Simulation summary

[PET-MAD-S 1.6 (machine-learned potential)] rhombohedral ordered CdSe0.5Te0.5 in #160: energy per atom referenced to the P-3m1 structure = -134.1 meV/atom
[WC] LiMg2 in P-62m (remark: doubtful: it includes the strain energy of another functional's geometry): energy per atom referenced to the P-3m1 structure = -14.13 meV/atom
[DFT (r2SCAN)] hexagonal SbTe in #194, starting model isostructural with NiAs (remark: doubtful: it includes the strain energy of another functional's geometry): energy per atom referenced to the P-3m1 structure = 230.8 meV/atom
[PET-OMat-S (machine-learned potential)] beta-CuI in #186 (remark: doubtful: it includes the strain energy of another functional's geometry): energy per atom referenced to the P-3m1 structure = 3.66 meV/atom
[GFN1-xTB (tight binding)] cubic ordered Si0.5Sn0.5 in #225: energy per atom referenced to the P-3m1 structure = -97.80 meV/atom
[DFT (r2SCAN)] Li2MnF6 in P-31c (remark: doubtful: it includes the strain energy of another functional's geometry): energy per atom referenced to the P-3m1 structure = -16.92 meV/atom
[SCAN] orthorhombic TiTa in #65 (remark: doubtful: it includes the strain energy of another functional's geometry): energy per atom referenced to the P-3m1 structure = -104.7 meV/atom
[DFT (LDA)] H2NiO2 in P3m1 (remark: not the ground state; doubtful: it includes the strain energy of another functional's geometry): energy per atom referenced to the P-3m1 structure = 231.6 meV/atom